Calculated properties

DFT (PBEsol) gives CsVMo$_2$O$_8$ (P$\bar{3}$m1, no. 164) (at a pressure of 2 GPa) a net moment of 0.17 μB per atom.

DFT (r2SCAN) gives cubic FeBiO$_3$ a net moment of 0.81 μB per atom. As measured, FeBiO3 (perovskite) has a saturation moment per atom of 0.01 μB (in a saturating field, 5 K, weak ferromagnetism of canted antiferromagnet, epitaxial film, SQUID magnetometry).

WC gives Ti2CoSi (F-43m) a net moment of 0.75 μB per atom.

DFT (PBEsol) predicts that MnFe$_2$Ni$_3$ (P2/m, no. 10) has a net moment of 1.75 μB per atom.

DFT (PBE) gives Y$_4$Ni$_9$Ge$_5$ (R$\bar{3}$m, no. 166) a net moment of 0.00 μB per atom.

DFT (LDA) gives BiMnO$_3$ (bismuth manganite) (P4mm, no. 99) a net moment of 0.79 μB per atom. As measured, BiMnO3 (phase not stated) has a saturation moment per atom of 0.72 μB (bulk, low temperature, per perovskite unit cell).

DFT (PBE) predicts that HfVO$_4$ (Pmc2$_1$, no. 26) (under uniaxial strain of -0.5% in the [001] direction) has a net moment of 0.17 μB per atom.

DFT (PBEsol) predicts that Fe5Co4Mn (P4/mmm) has a net moment of 2.07 μB per atom.